DFT results

Al4BiSe5 (Amm2) by hybrid DFT (HSE06) => calculated least direct gap 2.21 eV
PtNdSb (P63mc) by DFT (r2SCAN) => volume 24.4 Å³ per atom
LiLaSn2 (Cmcm) by DFT (r2SCAN) => net magnetic moment 0.00 μB per atom
GdLiO2 (Pnma) by hybrid DFT (HSE06) => calculated band gap 5.96 eV
Y2Co2Ga (Immm) by DFT (r2SCAN) => volume 18.9 Å³ per atom
In3Na2Cs3Br12 (P-4m2) by DFT (r2SCAN) => formation energy -1.48 eV per atom
NaNbTeO6 (R3) by hybrid DFT (HSE06) => calculated least direct gap 3.82 eV
Pt3Ca (Pm-3m) by DFT (r2SCAN) => calculated band gap 0.00 eV